[transition-state theory on rev-vdW-DF2//r2SCAN+rVV10 (no better than guessing on published processes)] bare Si(100), with buckled dimers (p(2×2)) versus dried amorphous SiO2, with strained, exposed Si and 1.4 free OH per nm², initial uptake of SiCl4 with no inhibitor, precursor at 10 Pa (remark: this method missed its lab check on sticking probabilities; first steps on ideal surfaces, not a film's selectivity; one patch of a glass that a learned potential made; the limits are for a further step that takes 1 s or no time; the slab has a lower form; this approach missed its lab check on selectivity; uptake on bare Si may be too low): decadic logarithm of the uptake rate on bare Si normalized to that on dried SiO₂ (lower limit, 400 °C) = 2.9, decadic logarithm of the uptake rate on bare Si normalized to that on dried SiO₂ (lower limit, 500 °C) = 2.4, decadic logarithm of the uptake rate on bare Si normalized to that on dried SiO₂ (lower limit, 600 °C) = 1.1, upper limit of log10(uptake rate on bare Si / uptake rate on dried SiO₂) at 400 °C = 5.0, upper limit of log10(uptake rate on bare Si / uptake rate on dried SiO₂) at 500 °C = 4.7, upper limit of log10(uptake rate on bare Si / uptake rate on dried SiO₂) at 600 °C = 4.5